Simulation summary

When RbBO2 (R-3c, no. 167) is calculated with r2SCAN, the magnetic moment per atom is 0.0 μB/atom.